Relaxed structures from a DFT study of S on C's site at the C core of the 90° Shockley partial in SiC (F-43m)

They can include metastable forms and reference structures, such as a clean host or a free molecule. Learned potentials proposed many of the starting structures, and made any amorphous part.

The defect in the dipole's cell (C287SSi288, charge +1, net moment 1 μB), relaxed in r2SCAN:
576
Lattice="15.0888 -15.1411 0.0158 16.9147 15.1411 -0.0209 0 0 12.3218" pbc="T T T"
C 15.715 -12.925 0.021
Si 17.467 -12.284 0.019
C 12.062 -10.399 0.019
C 17.397 -10.4 0.011
Si 13.847 -9.767 0.016
C 8.445 -7.883 0.023
C 13.825 -7.877 0.01
Si 15.61 -7.251 0.007
Si 10.242 -7.236 0.008
C 15.641 -5.363 0.004
Si 22.666 -4.821 0.006
Si 6.602 -4.695 0.016
C 22.686 -2.96 0.003
C 27.838 -2.907 0.013
C 6.527 -2.805 0.011
Si 2.881 -2.196 0.019
C 2.623 -0.309 0.042
C 14.29 -0.313 -0.001
Si 0.827 0.325 0.017
Si 6.057 0.36 0.022
C 27.282 2.196 0.003
Si 23.543 2.754 0.046
Si 12.825 2.899 -0.004
Si 29.069 2.861 0.006
C 18.154 4.733 -0.004
C 23.553 4.679 0.025
C 12.868 4.766 0
Si 25.353 5.333 0.011
Si 14.63 5.377 -0.002
Si 19.951 5.352 0
C 9.339 7.239 -0.011
C 14.637 7.257 0.002
C 19.968 7.251 0.002
Si 11.101 7.847 0.01
Si 16.402 7.887 -0.001
Si 21.757 7.886 0.008
C 11.075 9.717 0.032
C 16.363 9.778 0
C 21.732 9.788 0.001
Si 12.825 10.34 0
Si 18.131 10.408 -0.002
C 18.033 12.299 -0.005
Si 14.475 12.912 -0.005
Si 24.421 -2.37 0.093
Si 10.914 0.501 0.136
C 24.497 -0.546 0.272
Si 8.816 0.505 1.168
C 20.033 -10.37 1.531
C 16.491 -7.884 1.547
C 21.773 -7.888 1.533
Si 18.26 -7.253 1.542
Si 23.543 -7.303 1.543
C 23.53 -5.455 1.546
C 18.283 -5.373 1.54
C 12.965 -5.349 1.549
Si 20.054 -4.763 1.538
Si 9.367 -4.659 1.512
Si 14.77 -4.727 1.545
C 20.126 -2.879 1.531
C 14.874 -2.835 1.544
C 9.41 -2.733 1.451
Si 21.891 -2.287 1.538
Si 11.336 -2.15 1.526
Si 16.689 -2.205 1.533
C 22.091 -0.392 1.49
C 16.929 -0.319 1.519
Si 18.753 0.308 1.488
Si 30.206 0.331 1.539
C 3.265 2.228 1.541
C 13.648 2.221 1.536
C 18.961 2.196 1.519
C 8.451 2.318 1.467
Si 15.425 2.85 1.534
Si 20.795 2.799 1.522
Si 4.988 2.902 1.52
Si 10.202 2.946 1.522
C 15.496 4.738 1.537
C 20.849 4.706 1.537
C 10.221 4.795 1.534
Si 6.699 5.397 1.506
Si 11.99 5.38 1.539
Si 17.275 5.368 1.536
C 11.988 7.247 1.548
C 17.291 7.26 1.54
Si 13.749 7.868 1.543
Si 19.073 7.89 1.54
C 13.714 9.752 1.547
C 19.042 9.787 1.54
Si 15.467 10.395 1.541
Si 20.824 10.43 1.54
C 15.372 12.29 1.536
Si 17.12 12.933 1.534
C 16.902 14.826 1.531
C 13.063 -12.921 1.564
Si 14.832 -12.286 1.563
C 14.745 -10.4 1.556
Si 11.141 -9.791 1.562
Si 16.514 -9.768 1.552
C 11.132 -7.881 1.553
Si 7.545 -7.23 1.563
Si 12.933 -7.247 1.552
C 7.551 -5.298 1.552
Si 25.27 -4.848 1.602
C 3.828 -2.814 1.563
Si 26.976 -2.497 1.589
Si 5.614 -2.145 1.574
S 26.613 -0.36 1.566
C 5.342 -0.258 1.619
C 11.755 -0.299 1.587
Si 3.491 0.343 1.572
Si 13.497 0.329 1.554
C 24.395 2.089 1.635
Si 26.283 2.73 1.573
C 26.254 4.662 1.551
Si 22.655 5.326 1.564
C 22.669 7.25 1.55
C 25.231 -2.979 1.664
Si 23.846 0.226 1.805
C 9.092 -0.277 2.894
Si 8.602 -2.104 3.024
Si 21.307 0.266 3.018
Si 7.582 2.946 3.016
C 7.582 4.8 3.041
C 15.723 -12.924 3.103
Si 17.476 -12.284 3.101
C 12.07 -10.394 3.101
C 17.4 -10.401 3.092
Si 13.852 -9.764 3.096
Si 19.155 -9.761 3.082
C 8.444 -7.884 3.101
C 13.829 -7.876 3.091
C 19.132 -7.889 3.081
Si 20.895 -7.277 3.076
Si 10.238 -7.225 3.09
Si 15.612 -7.25 3.087
C 15.643 -5.363 3.084
C 20.899 -5.42 3.077
C 10.256 -5.301 3.075
Si 22.662 -4.851 3.081
Si 12.08 -4.7 3.089
Si 17.427 -4.735 3.08
Si 6.654 -4.637 3.098
C 22.67 -3.024 3.07
C 27.87 -2.917 3.129
C 12.162 -2.804 3.096
C 17.525 -2.849 3.075
C 6.648 -2.67 3.097
Si 2.875 -2.198 3.098
Si 14.019 -2.189 3.087
Si 19.31 -2.227 3.07
C 2.635 -0.307 3.097
C 14.291 -0.306 3.107
C 19.522 -0.338 3.055
C 29.409 -0.325 3.098
Si 0.843 0.326 3.088
Si 10.864 0.347 3.09
Si 16.097 0.324 3.078
C 11.016 2.237 3.057
C 16.284 2.213 3.071
C 21.659 2.152 3.086
C 27.3 2.208 3.113
C 5.826 2.35 3.072
Si 18.085 2.841 3.064
Si 12.79 2.855 3.071
Si 29.08 2.87 3.086
C 12.847 4.737 3.078
C 18.159 4.736 3.072
C 23.551 4.674 3.123
Si 25.354 5.331 3.094
Si 9.345 5.397 3.07
Si 14.619 5.362 3.077
Si 19.956 5.357 3.076
C 14.63 7.246 3.082
C 9.339 7.252 3.075
C 19.978 7.264 3.079
Si 11.105 7.847 3.092
Si 16.398 7.882 3.08
Si 21.772 7.904 3.085
C 11.088 9.71 3.112
C 16.361 9.773 3.081
C 21.763 9.828 3.079
Si 12.838 10.334 3.106
Si 18.129 10.406 3.079
C 18.03 12.297 3.075
Si 14.498 12.913 3.086
Si 24.344 -2.345 3.246
Si 6.019 0.5 3.221
Si 23.538 2.749 3.171
Si 27.686 0.381 3.253
C 23.854 -0.511 3.689
Si 8.111 0.51 4.254
C 22.306 -0.505 4.383
Si 14.833 -12.288 4.647
C 14.745 -10.401 4.638
C 20.034 -10.364 4.632
Si 11.157 -9.766 4.642
Si 16.514 -9.768 4.633
C 11.143 -7.865 4.63
C 16.492 -7.884 4.628
C 21.78 -7.88 4.616
Si 18.261 -7.254 4.621
Si 23.548 -7.285 4.63
Si 7.544 -7.23 4.64
Si 12.938 -7.241 4.63
C 18.285 -5.375 4.619
C 23.546 -5.427 4.632
C 7.55 -5.301 4.637
C 12.97 -5.348 4.624
Si 20.057 -4.768 4.615
Si 9.364 -4.661 4.627
Si 14.773 -4.727 4.623
C 20.131 -2.894 4.609
C 3.811 -2.832 4.632
C 14.879 -2.839 4.621
C 9.402 -2.734 4.622
Si 21.901 -2.331 4.595
Si 16.688 -2.203 4.615
Si 5.58 -2.146 4.634
C 26.782 -0.375 4.612
C 16.925 -0.318 4.615
Si 13.433 0.341 4.643
Si 18.721 0.316 4.595
Si 30.243 0.322 4.644
C 3.26 2.229 4.631
C 13.636 2.223 4.616
C 18.946 2.206 4.608
C 8.441 2.32 4.55
Si 15.422 2.847 4.611
Si 20.772 2.822 4.609
Si 4.985 2.909 4.625
Si 10.197 2.9 4.596
C 15.493 4.736 4.616
C 20.84 4.721 4.62
C 26.286 4.724 4.634
C 10.218 4.767 4.604
Si 22.647 5.34 4.643
Si 6.703 5.399 4.592
Si 11.984 5.37 4.619
Si 17.275 5.365 4.614
C 11.987 7.239 4.629
C 17.29 7.257 4.619
C 22.666 7.258 4.629
Si 13.751 7.861 4.627
Si 19.071 7.886 4.62
C 13.723 9.737 4.635
C 19.038 9.78 4.619
Si 15.471 10.392 4.626
Si 20.818 10.421 4.619
C 15.383 12.284 4.624
Si 17.129 12.93 4.622
C 16.94 14.825 4.622
C 13.064 -12.928 4.651
Si 25.3 -4.824 4.671
C 25.283 -2.963 4.715
Si 26.972 -2.275 4.653
Si 11.293 -2.152 4.651
C 5.17 -0.284 4.688
C 11.573 -0.268 4.693
Si 3.429 0.335 4.658
C 24.574 2.145 4.727
Si 26.35 2.832 4.667
Si 25.002 0.267 4.926
C 7.829 -0.285 5.963
Si 21.493 0.262 6.019
Si 19.327 -2.221 6.139
Si 8.321 -2.138 6.096
C 19.618 -0.337 6.085
Si 16.083 0.324 6.146
C 21.689 2.16 6.121
C 5.878 2.255 6.149
Si 18.077 2.844 6.147
Si 7.592 2.933 6.103
C 7.582 4.789 6.126
Si 9.347 5.385 6.143
C 15.723 -12.924 6.189
Si 17.471 -12.282 6.184
C 12.06 -10.408 6.182
C 17.401 -10.396 6.174
Si 13.844 -9.771 6.179
Si 19.154 -9.742 6.165
C 8.443 -7.876 6.183
C 13.825 -7.879 6.172
C 19.139 -7.869 6.162
Si 15.61 -7.251 6.168
Si 20.907 -7.256 6.157
Si 10.241 -7.234 6.17
C 15.643 -5.362 6.165
C 20.926 -5.383 6.158
C 10.271 -5.325 6.155
Si 22.697 -4.79 6.171
Si 6.602 -4.694 6.176
Si 12.089 -4.712 6.164
Si 17.429 -4.733 6.159
C 22.751 -2.904 6.165
C 27.853 -2.916 6.181
C 6.527 -2.804 6.172
C 12.191 -2.822 6.161
C 17.531 -2.845 6.153
Si 2.885 -2.197 6.185
Si 14.028 -2.195 6.16
C 2.636 -0.309 6.212
C 14.287 -0.312 6.16
C 29.381 -0.334 6.163
Si 0.844 0.325 6.196
Si 27.583 0.271 6.151
Si 6.057 0.36 6.183
C 16.276 2.213 6.152
C 27.279 2.165 6.19
C 11.073 2.347 6.151
Si 23.542 2.762 6.21
Si 29.058 2.842 6.177
Si 12.825 2.899 6.156
C 18.153 4.735 6.156
C 23.551 4.685 6.183
C 12.868 4.766 6.16
Si 25.35 5.342 6.172
Si 14.631 5.376 6.16
Si 19.949 5.355 6.16
C 9.342 7.241 6.15
C 14.638 7.255 6.166
C 19.967 7.254 6.163
Si 11.104 7.85 6.171
Si 16.403 7.886 6.162
Si 21.756 7.888 6.168
C 11.083 9.716 6.194
C 16.367 9.774 6.165
C 21.732 9.789 6.161
Si 12.829 10.352 6.171
Si 18.133 10.407 6.162
C 18.038 12.296 6.163
Si 14.481 12.908 6.165
Si 24.518 -2.325 6.31
Si 10.914 0.501 6.297
C 25.05 -0.501 6.739
Si 8.816 0.505 7.328
C 26.574 -0.496 7.507
C 9.409 -2.731 7.612
C 22.144 -0.383 7.607
Si 18.75 0.311 7.646
C 8.451 2.318 7.628
C 13.062 -12.932 7.728
Si 14.826 -12.29 7.726
C 14.743 -10.403 7.718
C 20.035 -10.368 7.693
Si 11.133 -9.796 7.721
Si 16.512 -9.769 7.713
C 11.13 -7.883 7.713
C 16.492 -7.884 7.708
C 21.776 -7.885 7.694
Si 18.262 -7.251 7.703
Si 23.546 -7.299 7.703
Si 7.544 -7.225 7.724
Si 12.931 -7.249 7.712
C 23.54 -5.452 7.707
C 12.964 -5.35 7.709
C 18.288 -5.37 7.699
C 7.55 -5.295 7.713
Si 20.061 -4.756 7.697
Si 9.367 -4.658 7.673
Si 14.769 -4.728 7.705
C 20.14 -2.872 7.685
C 3.829 -2.815 7.727
C 14.873 -2.835 7.704
Si 21.91 -2.275 7.689
Si 26.958 -2.333 7.723
Si 16.688 -2.204 7.692
Si 5.616 -2.145 7.736
Si 11.336 -2.15 7.687
C 11.755 -0.299 7.749
C 16.928 -0.317 7.679
Si 3.497 0.343 7.739
Si 13.496 0.33 7.716
Si 30.189 0.316 7.705
C 3.269 2.228 7.705
C 13.647 2.221 7.697
C 18.958 2.2 7.679
Si 26.264 2.737 7.72
Si 20.791 2.805 7.681
Si 4.99 2.903 7.683
Si 10.202 2.946 7.683
Si 15.424 2.85 7.696
C 15.496 4.738 7.699
C 20.846 4.71 7.697
C 26.244 4.672 7.706
C 10.222 4.795 7.694
Si 22.652 5.333 7.722
Si 6.7 5.399 7.667
Si 11.99 5.38 7.699
Si 17.275 5.368 7.698
C 11.99 7.244 7.709
C 17.292 7.26 7.702
C 22.667 7.254 7.71
Si 13.748 7.872 7.706
Si 19.073 7.889 7.703
C 13.714 9.752 7.713
C 19.043 9.786 7.704
Si 15.465 10.394 7.705
Si 20.825 10.429 7.702
C 15.373 12.282 7.704
Si 17.116 12.93 7.701
C 16.898 14.822 7.702
Si 25.288 -4.846 7.77
C 25.26 -3.004 7.849
C 5.346 -0.258 7.782
C 24.378 2.11 7.796
Si 23.888 0.235 7.969
C 9.092 -0.277 9.055
Si 21.326 0.263 9.149
Si 27.389 0.27 9.136
Si 19.153 -9.762 9.243
C 19.131 -7.891 9.242
Si 15.608 -7.255 9.247
Si 20.893 -7.279 9.235
Si 10.236 -7.225 9.249
C 15.641 -5.366 9.243
C 20.897 -5.422 9.236
C 10.256 -5.3 9.235
Si 22.661 -4.856 9.237
Si 12.08 -4.701 9.249
Si 17.426 -4.736 9.238
C 22.664 -3.031 9.223
C 17.525 -2.849 9.232
Si 14.02 -2.189 9.248
Si 19.312 -2.226 9.223
Si 8.602 -2.103 9.185
C 19.534 -0.337 9.201
C 29.273 -0.333 9.2
Si 0.838 0.325 9.248
Si 16.098 0.324 9.239
C 11.016 2.237 9.218
C 16.285 2.212 9.233
C 21.655 2.153 9.241
C 27.243 2.167 9.235
C 5.827 2.349 9.234
Si 18.085 2.84 9.226
Si 29.037 2.827 9.233
Si 7.583 2.945 9.177
Si 12.79 2.855 9.233
C 12.847 4.737 9.239
C 18.16 4.735 9.235
C 7.582 4.799 9.201
Si 25.349 5.338 9.249
Si 9.344 5.395 9.23
Si 14.619 5.362 9.239
Si 19.957 5.357 9.239
C 9.339 7.249 9.235
C 14.63 7.246 9.244
C 19.978 7.263 9.242
Si 16.398 7.881 9.243
Si 21.772 7.905 9.248
C 16.361 9.771 9.244
C 21.764 9.828 9.242
Si 18.128 10.405 9.242
C 18.029 12.295 9.239
Si 14.462 12.917 9.232
C 15.722 -12.926 9.264
Si 17.474 -12.285 9.262
C 12.052 -10.419 9.259
C 17.398 -10.403 9.252
Si 13.838 -9.778 9.255
C 8.442 -7.88 9.261
C 13.823 -7.885 9.251
Si 6.654 -4.637 9.26
C 27.839 -2.896 9.277
C 12.162 -2.804 9.256
C 6.648 -2.671 9.259
Si 2.873 -2.199 9.26
C 2.632 -0.308 9.26
C 14.292 -0.306 9.268
Si 10.864 0.347 9.251
Si 23.522 2.768 9.321
C 23.544 4.687 9.281
Si 11.106 7.842 9.254
C 11.088 9.696 9.277
Si 12.821 10.358 9.255
Si 24.34 -2.354 9.379
Si 6.021 0.5 9.384
C 23.825 -0.519 9.761
Si 8.111 0.509 10.416
C 22.291 -0.52 10.52
Si 21.885 -2.347 10.744
C 26.695 -0.368 10.736
Si 18.731 0.312 10.75
Si 30.177 0.316 10.743
C 8.442 2.319 10.712
C 13.044 -12.933 10.798
Si 14.82 -12.294 10.8
C 14.738 -10.407 10.797
C 20.031 -10.367 10.792
Si 11.152 -9.771 10.796
Si 16.509 -9.773 10.792
C 11.141 -7.869 10.789
C 16.487 -7.888 10.788
C 21.775 -7.887 10.777
Si 18.256 -7.258 10.781
Si 23.543 -7.293 10.789
Si 7.544 -7.231 10.803
Si 12.936 -7.244 10.789
C 12.97 -5.35 10.784
C 18.278 -5.38 10.779
C 23.534 -5.439 10.792
C 7.55 -5.302 10.799
Si 20.048 -4.775 10.773
Si 25.288 -4.836 10.822
Si 9.365 -4.661 10.788
Si 14.772 -4.728 10.783
C 20.117 -2.9 10.764
C 3.81 -2.833 10.793
C 14.88 -2.84 10.781
C 9.402 -2.734 10.783
Si 26.931 -2.272 10.799
Si 11.294 -2.152 10.812
Si 16.69 -2.205 10.774
Si 5.579 -2.147 10.796
C 5.169 -0.285 10.849
C 16.931 -0.32 10.773
Si 3.428 0.334 10.817
Si 13.434 0.341 10.804
C 3.259 2.227 10.791
C 13.636 2.223 10.777
C 18.948 2.203 10.769
Si 15.423 2.846 10.772
Si 20.774 2.815 10.77
Si 26.328 2.828 10.789
Si 4.984 2.907 10.785
Si 10.197 2.9 10.757
C 15.494 4.736 10.778
C 20.841 4.717 10.783
C 26.28 4.721 10.786
C 10.217 4.766 10.765
Si 22.647 5.341 10.806
Si 6.7 5.395 10.752
Si 11.984 5.369 10.781
Si 17.275 5.364 10.776
C 11.987 7.237 10.792
C 17.29 7.256 10.781
C 22.666 7.258 10.793
Si 13.747 7.864 10.784
Si 19.071 7.884 10.782
C 13.715 9.746 10.788
C 19.038 9.779 10.78
Si 15.465 10.396 10.782
Si 20.818 10.42 10.78
C 15.367 12.291 10.778
Si 17.115 12.93 10.775
C 16.898 14.825 10.761
C 25.253 -2.981 10.865
C 11.574 -0.268 10.854
C 24.549 2.155 10.866
Si 24.886 0.273 10.999
C 7.829 -0.286 12.125
Si 27.635 0.368 12.124
C 19.619 -0.343 12.246
Si 21.496 0.248 12.188
Si 19.149 -9.748 12.325
C 19.13 -7.878 12.322
Si 20.896 -7.269 12.317
C 20.904 -5.404 12.319
C 10.271 -5.327 12.315
Si 12.089 -4.713 12.324
Si 17.426 -4.736 12.32
C 12.192 -2.822 12.321
C 17.529 -2.847 12.315
Si 14.029 -2.196 12.321
Si 19.323 -2.226 12.3
Si 8.321 -2.138 12.258
C 29.364 -0.327 12.309
Si 16.088 0.323 12.306
C 21.693 2.149 12.285
C 16.278 2.211 12.313
C 5.878 2.254 12.309
C 11.073 2.347 12.312
Si 18.079 2.841 12.308
Si 7.591 2.932 12.264
C 7.58 4.787 12.287
Si 9.345 5.383 12.304
